(111) Heusler Ag2InTb surface, terminated by a half-occupied layer of In, with Ag beneath by DFT-r2SCAN => γ$_{surf}$ 1.28 J/m^2